ScMn2P2 [I4/mmm, tetragonal]; r2SCAN (remark: doubtful: it relaxed to a cell whose proportions differ from the given one's by over 8%); average DOS within approximately ±0.2 eV of the Fermi level: 0.387 states/eV per atom; DOS spin polarization near E_F: 11.32 %; maximum local spin moment: 2.392 Bohr magnetons
CoNi8 [I4/mmm, tetragonal]; r2SCAN; magnetic moment: 0.84 μB/atom
Pd3Sb2S8 [P-3m1, trigonal], constrained to the Pd3V2S8 lattice; r2SCAN+D3(BJ) (remark: doubtful: the gap is so narrow that the bands may be crossed or inverted); calculated lowest direct bandgap: 0.290 eV
Rb2AsGeH [P21/m]; SG4; arithmetic mean of the Voigt and Reuss shear moduli: 8.83 GPa; modulus of elasticity (Hill average): 23.18 GPa; Poisson's ratio from the Hill-averaged bulk and shear moduli: 0.312; longitudinal sound velocity v_l (polycrystalline): 2.913 km/s; transverse elastic wave velocity in the polycrystal: 1.522 km/s
Sn3Si2 [R3m, rhombohedral], uniaxial [11-20] strain of +1.6%; PET-OMAD-S (machine-learned potential); strain energy per atom: 1.357 meV/atom; uniaxial stress (tension positive): 0.970 GPa
C10H10F6ClN2P [C2/m]; r2SCAN+D3(BJ); enthalpy of formation: -0.72 eV/atom
Fe6Co2MnNi [P4mm, tetragonal]; MACE-MPA-0 (machine-learned potential); mean atomic volume: 11.6 Å^3/atom
NbRu4Al3 [P4/mmm, tetragonal]; PET-OMAD-S (machine-learned potential); K_0: 213 GPa